DFT results

Zr substituting for Sb in permingeatite (Cu3SbSe4) (sublattice concentration 1/4) was studied in PBEsol, where its substitution energy equals -2.5 eV.

Within rev-vdW-DF2, As substituting for Ge in half-Heusler VCoGe (sublattice concentration 1/8) (remark: doubtful: it includes the strain energy of another functional's geometry) is found to have a substitution energy of 0.1 eV.

Hg substituting for As (site 1 of 2) in monoclinic As2Se3 [P21/c, monoclinic] (sublattice concentration 1/16) was studied in LDA (remark: doubtful: it includes the strain energy of another functional's geometry), where its substitution energy equals 0.8 eV.

Within PET-OMat-S (machine-learned potential), Y substituting for Sc (site 1 of 2) in MgSc2GeO6 [R3] (1 in 14) is found to have a substitution energy of 0.2 eV.

Within r²SCAN, Li substituting for Ga in Y2CuGa [P4/mmm, tetragonal] (sublattice concentration 1/8) is found to have a substitution energy of 1.2 eV.

Within r²SCAN+SOC, B substituting for Si (site 3 of 5) in Ta3Si5C8 [Pm] (1 in 10) (remark: doubtful: it includes the strain energy of another functional's geometry) is found to have a substitution energy of 1.3 eV.

Ru substituting for Ti in geikielite (MgTiO3) [R-3] (1 in 14) was studied in SevenNet-l3i5 (machine-learned potential), where its substitution energy equals 7.2 eV.

In substituting for Sn in NbNi2Sn [Fm-3m, cubic] (sublattice concentration 1/8) was studied in PET-MAD-S 1.6 (machine-learned potential), where its substitution energy equals 0.0 eV.

Mn substituting for Zr in B1 ZrC (sublattice concentration 1/16) was studied in optB88-vdW (remark: doubtful: it includes the strain energy of another functional's geometry), where its substitution energy equals 3.9 eV.

Within BLYP, Ba substituting for K in KCu4S3 [P4/mmm, tetragonal] (sublattice concentration 1/4) (remark: doubtful: it includes the strain energy of another functional's geometry) is found to have a substitution energy of -1.8 eV.

Pd substituting for Pt (next to 8 Pt and 4 Y) in YMnPt6 [P4/mmm] (1 in 24) was studied in PET-OMat-S (machine-learned potential), where its substitution energy equals 0.1 eV.

Within PBEsol, Cr substituting for Mo (site 1 of 3) in TaW3Mo3N7 [Cm] (1 in 9) is found to have a substitution energy of -0.6 eV.

Li substituting for Zn (site 1 of 3) in MgZnSSe [Cm] (1 in 9) was studied in r²SCAN, where its substitution energy equals 0.6 eV.

Within HSE06, Fe substituting for Co in TiTaRuCo [Pmmm, orthorhombic] (sublattice concentration 1/8) (remark: doubtful: it includes the strain energy of another functional's geometry) is found to have a substitution energy of 1.0 eV.

Within PBEsol, S substituting for O (site 1 of 3) in Sr2CaWO6 [P21/c] (1 in 24) (remark: doubtful: the cell isn't fully relaxed) is found to have a substitution energy of 3.6 eV.

Within LDA, Hf substituting for Pb (6-fold site) in Pb3O4 [P42/mbc, tetragonal] (sublattice concentration 1/12) (remark: doubtful: it includes the strain energy of another functional's geometry) is found to have a substitution energy of -8.0 eV.

Sb substituting for Mg (next to 3 Se and 1 Te) in Mg2Cd4Se3Te3 [Cm] (1 in 6) was studied in LDA (remark: doubtful: it includes the strain energy of another functional's geometry), where its substitution energy equals 3.4 eV.

Ge substituting for P in NaHgPO4 [Cmcm, orthorhombic] (sublattice concentration 1/4) was studied in r²SCAN+D3(BJ), where its substitution energy equals 5.5 eV.

Hf substituting for Ti in Ti2NbSn [P4/mmm] (1 in 16) was studied in HSE06, where its substitution energy equals 0.3 eV.

Within r²SCAN, Pb substituting for In in InAl3PAs3 [Pmm2] (1 in 4) is found to have a substitution energy of 1.7 eV.

Within optB88-vdW, Bi substituting for Ti in Ca4TiN4 [P-1, triclinic] (sublattice concentration 1/4) (remark: doubtful: it includes the strain energy of another functional's geometry) is found to have a substitution energy of 7.0 eV.

In substituting for Sc in Sc2TiSnN [P4/mmm, tetragonal] (sublattice concentration 1/12) was studied in PBEsol, where its substitution energy equals 3.5 eV.

Zr substituting for Sc in MgScCrS4 [Imma] (1 in 4) was studied in PBEsol, where its substitution energy equals 1.0 eV.

Within PBEsol, Ga substituting for Hg in MgHg2S3 [Imm2, orthorhombic] (sublattice concentration 1/10) is found to have a substitution energy of -0.5 eV.